[r²SCAN+rVV10] bare β-Si3N4(0001), N atom (bonded to 3 F, and to Si of the surface) of intact adsorbed NF3, coverage 0.67 per nm² (remark: the surface is metastable, as it has a lower form; at best metastable, as a reacted form is lower): d_min(N–F) = 1.34 angstrom, d_max(N–F) = 1.37 angstrom, d(N–Si_surf) = 2.16 angstrom, height relative to the topmost heavy atom of the surface before adsorption = 1.5 angstrom